Simulation summary

Crystal	Symmetry	Method	Remark	Result
monoclinic Na2Pt2P2S7O	Cm	WC	-	hole effective mass m_h* harmonically averaged over directions 1.532 m_0
orthorhombic Cu2CdGeS2Te2	Fmm2	r²SCAN	doubtful: the gap is so narrow that the bands may be inverted	hole effective mass m_h* harmonically averaged over directions 0.217 m_0
triclinic ordered HgAs1.25P0.75	P1	HSE	doubtful	hole effective mass m_h* harmonically averaged over directions 0.489 m_0
tetragonal HfZrGe2O8	I-4m2	GGA-PBEsol	-	hole effective mass m_h* harmonically averaged over directions 2.360 m_0; G_VRH 87.03 GPa; Young's modulus (Voigt–Reuss–Hill average) 229.3 GPa; second-order elastic constant C11 364.7 GPa; second-order elastic constant C12 80.15 GPa
Cd3WN4	I-42m	r²SCAN	doubtful	hole effective mass m_h* harmonically averaged over directions 1.549 m_0
orthorhombic Hg4Br5ClI2	Fmm2	r2SCAN+D3(BJ)	doubtful	hole effective mass m_h* harmonically averaged over directions 0.785 m_0
tetragonal Lu2MoO6	I-42m	GGA-PBEsol	doubtful	hole effective mass m_h* harmonically averaged over directions 2.080 m_0
K3SbS2Se2	Fmm2	GGA-PBEsol	-	hole effective mass m_h* harmonically averaged over directions 1.228 m_0; maximum phonon frequency at Γ (simulation cell) 357.8 1/cm; G_VRH 5.15 GPa; Young's modulus (Voigt–Reuss–Hill average) 13.89 GPa; Poisson's ratio (Voigt–Reuss–Hill average) 0.347; speed of sound (longitudinal, polycrystalline) 2.649 km s⁻¹
monoclinic Cd3AlGa2Sb3Te3	Cm	GGA-PBEsol	doubtful: the gap is so narrow that the bands may be inverted	hole effective mass m_h* harmonically averaged over directions 0.059 m_0
rhombohedral LuRhH6	R-3m	r²SCAN	-	hole effective mass m_h* harmonically averaged over directions 0.236 m_0
trigonal Mg2SrO3	P-3m1	DFT-LDA	-	hole effective mass m_h* harmonically averaged over directions 0.824 m_0; G_VRH 82.89 GPa; Young's modulus (Voigt–Reuss–Hill average) 206.9 GPa; second-order elastic constant C11 227.7 GPa; second-order elastic constant C12 91.97 GPa
tetragonal CaPbCl4	P4/mmm	GGA-PBEsol	-	hole effective mass m_h* harmonically averaged over directions 1.134 m_0; G_VRH 12.99 GPa; Young's modulus (Voigt–Reuss–Hill average) 35.43 GPa; second-order elastic constant C11 59.77 GPa; second-order elastic constant C12 44.16 GPa
tetragonal ordered CdS0.75Te0.25	P-4m2	HSE	doubtful	hole effective mass m_h* harmonically averaged over directions 0.566 m_0
triclinic K2ScInI4Br2	P-1	DFT-LDA	-	hole effective mass m_h* harmonically averaged over directions 0.682 m_0
monoclinic La4Pt4IBr3	Cm	r2SCAN+D3(BJ)	doubtful	hole effective mass m_h* harmonically averaged over directions 1.945 m_0
tetragonal BaSn2S3	I4/mmm	DFT-LDA	doubtful: the gap is so narrow that the bands may be inverted	hole effective mass m_h* harmonically averaged over directions 0.086 m_0
FrPbF3	R3c	r2SCAN+SOC	-	hole effective mass m_h* harmonically averaged over directions 0.667 m_0
rhombohedral MgAl2Te4	R-3m	r2SCAN+D3(BJ)	-	hole effective mass m_h* harmonically averaged over directions 1.451 m_0
trigonal RbCu3O2	P-3m1	GGA-PBEsol	-	hole effective mass m_h* harmonically averaged over directions 0.811 m_0; G_VRH 8.44 GPa; Young's modulus (Voigt–Reuss–Hill average) 22.24 GPa; second-order elastic constant C11 49.28 GPa; second-order elastic constant C12 21.89 GPa
cubic Ba2TiGeO6	Fm-3m	HSE	doubtful	hole effective mass m_h* harmonically averaged over directions 1.071 m_0
MgAs2	I4122	HLE17	-	hole effective mass m_h* harmonically averaged over directions 0.461 m_0
YAgOS	R-3m	TASK	-	hole effective mass m_h* harmonically averaged over directions 1.448 m_0
trigonal PtHgS2	P3m1	SCAN+rVV10	-	hole effective mass m_h* harmonically averaged over directions 0.557 m_0
rhombohedral HgGa4As4Se	R3m	SCAN+rVV10	-	hole effective mass m_h* harmonically averaged over directions 0.070 m_0
rhombohedral ordered Sr0.5Ba0.5F2	R-3m	r²SCAN	doubtful	hole effective mass m_h* harmonically averaged over directions 4.258 m_0
Na2LiRhCl6	R3	optB88-vdW	doubtful	hole effective mass m_h* harmonically averaged over directions 3.850 m_0
tetragonal CdCoSnSe4	I-4	r²SCAN	not the ground state	hole effective mass m_h* harmonically averaged over directions 0.334 m_0; highest spin moment of any atom 2.407 μ_B
cubic ordered Na2Se0.75S0.25	Pm-3m	TPSS	-	hole effective mass m_h* harmonically averaged over directions 0.859 m_0; ΔE_mix vs. Fm-3m Na2Se and Fm-3m Na2S 3.716 meV/atom
Cs2InP	Amm2	SCAN+rVV10	-	hole effective mass m_h* harmonically averaged over directions 1.629 m_0
tetragonal GaBP2	P-4m2	PBEsol+D3	-	hole effective mass m_h* harmonically averaged over directions 0.244 m_0
monoclinic Cs2TlInI4	P2/m	GGA-PBEsol	doubtful	hole effective mass m_h* harmonically averaged over directions 1.106 m_0
rhombohedral Na2AgTlCl6	R3	GGA-PBEsol	doubtful	hole effective mass m_h* harmonically averaged over directions 1.322 m_0